First-principles data

MgO in Fm-3m, no. 225, Ni_Mg, charge +1, spin 1/2, about D4h symmetry, nucleus: Ni with 6 O at 1.94 to 2.13 Å, part of the defect and with the most spin by r2SCAN on HSE06 geometries (remark: not checked against measurements) => nickel-61 quadrupolar coupling constant CQ -37.6 MHz